uptake of one C5H8O2 molecule by [Zr(OH)4(H2O)2](aq) to produce [Zr(C5H7O2)(OH)3(H2O)](aq) with loss of 2 H2O, ligand, in any protonation state: acetylacetonate by r²SCAN-D4/SMD//B3LYP-D4 with no outer waters (remark: not checked against measurements, and ωB97M-V/SMD's mean absolute error on binding constants is 8.1 log units) → log10 of the equilibrium constant at 25 °C 10.2
HfO2 (Pca21), Si on Hf's site next to Si on Hf's site, charge 0, C1 symmetry, local vibrational mode: the highest of 2 found about its light atoms, mostly of atoms other than the defect's Si and Si by r2SCAN (remark: its lab check passed, but had no case like this) → harmonic wavenumber 838 cm-1, harmonic wavenumber (96-site cell) 843 cm-1, harmonic wavenumber (³⁰Si in place of ²⁸Si at both of the defect's Si) 837 cm-1, harmonic wavenumber (¹⁸O in place of ¹⁶O at an O 1.72 Å from the defect's Si) 812 cm-1
amorphous multicomponent oxide with In, Ga and Zn cations in a mole ratio of 4:2:3, O atom (bonded to 2 In and 1 Ga; 3.33 Å from the defect) at an O vacancy (charge 0; the missing O was bonded to 2 In and 2 Ga; nearest metals Ga at 1.5 Å, Ga at 1.9 Å, In at 2.4 Å, In at 2.5 Å and Zn at 3.5 Å) by HSE06 on r²SCAN geometries (remark: such values missed their lab check; a learned potential made the glass; it may ionize in a larger cell) → quadrupole coupling C_Q of ¹⁷O 5.47 MHz
two-atom system of uncharged C and Ga in free space, lowest potential curve found, separated-atom asymptote set to zero by scalar-relativistic MP2 (remark: not checked against measurements) → interaction energy (1.5 Å apart) 0.112 eV, interaction energy (1.6 Å apart) -1.385 eV
Al3Sc (Pm-3m), Ga on Sc's site by r2SCAN (remark: not checked against measurements) → solution energy (against bulk Ga and bulk Sc) 2.97 eV
non-crystalline GaF3, reaction GaCl2* + F* → Ga vacancy + GaFCl2(g) at a top Ga atom (originally bonded to 5 F), surface unit cell of 1.39 nm² by ωB97M-V//r²SCAN+rVV10 (remark: not checked against measurements; a state may be metastable; one site of one small amorphous model) → desorption energy of the etch product 2.67 eV
GaN, point defect Ag(Ga), charge-state-specific ground-state geometry by HSE06 (remark: not checked against measurements) → change in formation energy at a hydrostatic volume change of -1.5% (charge 0) 138 meV, change in formation energy at a hydrostatic volume change of +1.5% (charge 0) -136 meV, change in formation energy at +2% biaxial strain in the (001) plane (charge 0) -337 meV, change in formation energy at -1% strain under uniaxial stress along [100] in the most favourable orientation (charge 0) 22 meV, change in formation energy at +1% strain under uniaxial stress along [100] in the most favourable orientation (charge 0) -93 meV
hydroxylated monoclinic ZrO2(-111), with 4.5 bridging OH per nm², after adsorbing 3.0 HF per nm², 1.33 nm² cell by r²SCAN+rVV10 (remark: a rebuilt layer, which a real surface needn't reach) → shift of the vacuum level from the unmodified surface (against the potential deep in the slab) 0.56 eV
two-atom system of uncharged O and Mn in free space, lowest-lying state found, unrestricted orbitals by scalar-relativistic r²SCAN → expectation value of S² (0.9 Å apart) 0.75, expectation value of S² (1 Å apart) 0.75, expectation value of S² (1.1 Å apart) 0.76, expectation value of S² (1.2 Å apart) 8.76, expectation value of S² (1.3 Å apart) 8.77, expectation value of S² (1.4 Å apart) 8.78
beta-Ga2O3 (C2/m), point defect Na(Ga), charge -2, on the Ga site with 6 O at 1.94 to 2.07 Å, atom: Ga with 6 O at 1.87 to 2.13 Å, 3.0 Å from the defect by PBEsol ΔSCF on r²SCAN geometries (remark: such values missed their lab check, which had only other elements) → core-level Ga 2p binding-energy shift (relative to the same site in the perfect crystal) -0.92 eV, core-level Ga 2p binding-energy shift (relative to the mean over Ga's sites in the perfect crystal) -0.99 eV
the reaction cyclo[C(CH2CH3)(O)CCCHCH]* → CH3CH2C(C)(O)CHCHC* on Rh(211) by RPBE//rev-vdW-DF2 → activation barrier from the adsorbed reactant 0.60 eV
amorphous multicomponent oxide with In, Ga and Zn cations in a mole ratio of 2:2:1, O atom (bonded to 1 In and 2 Ga at 1.85 to 2.11 Å) (the lower in coupling of 2 such), quenched structure 5, no defects by HSE06 on r²SCAN geometries (remark: such values missed their lab check; a learned potential made the glass) → quadrupole coupling C_Q of ¹⁷O 4.62 MHz
amorphous In2O3 (a-In2O3), In atom (bonded to 6 O; 2.60 Å from the defect) at interstitial H (charge +1; as a hydroxyl; nearest metals In at 2.5 Å, In at 2.5 Å, In at 2.6 Å, In at 2.7 Å and In at 2.8 Å) by LAK on r²SCAN geometries (remark: such values missed their lab check, which had only other elements; a learned potential made the glass) → quadrupole coupling C_Q of ¹¹⁵In -177 MHz
amorphous InGaZnO4 (a-InGaZnO4), O atom (of a hydroxyl; neighbours Zn at 1.93 Å (which has 4 O), In at 2.08 Å (6 O); H at 0.986 Å; 0.99 Å from the defect) at interstitial H (charge +1; as a hydroxyl; nearest metals Zn at 2.5 Å, In at 2.6 Å, Ga at 3.0 Å, In at 3.0 Å and In at 3.2 Å) by r2SCAN (remark: not checked against measurements; a learned potential made the glass; includes a lasting rearrangement of the glass; without the cell's charged background, about 0.2 eV higher per unit of positive charge; with the core hole its sign may differ) → initial-state O 1s binding-energy shift (relative to its element's mean in the defect-free film) 0.14 eV, initial-state O 1s binding-energy shift (relative to the same atom without the defect) 0.55 eV
antipolar o-HfO2 (Pbca) with 3.12% Sr cation substitution compensated by 1.56% vacancies on the O sublattice, on a (111) polar-phase template at -2% epitaxial strain, in its own energetically favored orientation, one Hf31SrO63 quasirandom configuration by r2SCAN (remark: not checked against measurements) → shortest edge of the pseudocubic cell 4.984 Å, middle edge of the pseudocubic cell 5.056 Å, longest edge of the pseudocubic cell 5.208 Å
clean (0001) facet of Ru, reaction [C2H2O2]H* + RuO4 → [C2H2O2]ORuO2(OH)* at a full inhibitor layer of acetic acid (bound by AcOH → C2H3O2* + ½ H2; 7.6 per nm²), 1.57 nm² slab cell, gas phase at 10 Pa by transition-state theory on r²SCAN+rVV10 (remark: not checked against measurements; each molecule is taken to wait as the bound ion; from a constrained structure, not a true saddle; the adsorbed precursor is ionized, so this holds only at about one per cell; with estimated vibrations) → Arrhenius activation energy of the reaction from the adsorbed state (250 °C) 1.31 eV, log10 of the prefactor of the reaction from the adsorbed state in s⁻¹ (250 °C) 11.4, log10 of the rate constant of the reaction from the adsorbed state in s⁻¹ (250 °C) -1.2, log10 of the forward rate per site in s⁻¹, ignoring the reverse reaction (250 °C) -2.4
the reaction Al(Cp)* → Al* + (Cp)* on Al-terminated θ-CuAl2(001) precovered with 10.9 Al per nm², 1.46 nm² cell by rev-vdW-DF2 → Al-C distance in the transition state (breaking bond) 2.53 Å, magnitude of the transition state's imaginary frequency (rigid slab) 142 cm-1, net Bader charge on the adsorbate in the transition state -0.87 e, zero-point correction to the forward barrier -0.05 eV
wurtzite CoO(0001) with 5.7 bridging OH per nm² (a model of cobalt's native oxide), reaction OH* + aniline → NHPh* + H2O, 1.40 nm² cell by rev-vdW-DF2//r²SCAN+rVV10 (remark: r2SCAN+rVV10 missed its lab check on barriers; this method nearly closes the oxide's gap) → transition-state energy (relative to the separated reactants) -0.73 eV
the aqueous cleavage of the As-O bond of As(OH)2-OAs(OH)2 (a cluster model of the native oxide of a III-V compound of As) by H3PO4, 3 further explicit waters, etchant at 1 mol/L, direct path with no adduct by PBE0-D3(BJ)/SMD//B3LYP-D4 (remark: this method missed its lab check) → Gibbs energy barrier at 25 °C (largest rise from the reactants or any minimum reached first) 59.8 kJ/mol, log10 of the Eyring rate per bond in s⁻¹ (25 °C, 1 mol/L of etchant) 2.3
the gas-phase reaction MoH2Cp2 + Si(OH)(NH2)3 → MoH2(OSi(NH2)3)Cp + CpH, second reactant: a molecular model of a silanol on nitride; surface modeled: silicon nitride by transition-state theory with Eckart tunneling on r²SCAN-D4//ωB97X-D3(BJ) (remark: not checked against measurements) → log10 of the rate constant in cm³ molecule⁻¹ s⁻¹ (100 °C, high-pressure limit) -34.2, log10 of the rate constant in cm³ molecule⁻¹ s⁻¹ (200 °C, high-pressure limit) -30.5, log10 of the rate constant in cm³ molecule⁻¹ s⁻¹ (300 °C, high-pressure limit) -28.0, log10 of the rate constant in cm³ molecule⁻¹ s⁻¹ (400 °C, high-pressure limit) -26.3
clean (111) facet of Cu, tetrakis(tert-butoxo)hafnium adsorbed, 1.48 nm² surface unit cell by transition-state theory on rev-vdW-DF2//r²SCAN+rVV10 (remark: this method missed its lab check on desorption) → log10 of the rate constant of molecular desorption in s⁻¹ (150 °C) 11.7
Mg-doped polar orthorhombic ZrO2 (Pca2₁) with Mg on 3.12% of cation sites and charge-compensating vacancies on 1.56% of O sites, stress-free, single Zr31MgO63 special quasirandom structure, collective polarization reversal through the nonpolar tetragonal intermediate by r2SCAN (remark: the same calculation in r2SCAN+rVV10 missed its lab check; real films switch at far lower fields) → intrinsic coercive field from the path's steepest slope (forward) 8.6 MV/cm, intrinsic coercive field from the path's steepest slope (backward) 6.7 MV/cm
Mo(CO)6 adsorbed on bare anatase TiO2(101), coverage 0.86 per nm², intact by rev-vdW-DF2//r²SCAN+rVV10 (remark: not checked against measurements) → adsorption energy (negative if bound) -0.60 eV
third transition state for Si–N bond breaking in silicon nitride wet etching by aqueous HF (cluster model Si(OH)3-N(SiH3)2), 3 further explicit waters, etchant at 1 mol/L, associative path; at this point: Si-N breaks by B3LYP-D4/C-PCM → Si-N distance (bond to the leaving group) 2.358 Å, magnitude of the imaginary frequency 183 cm-1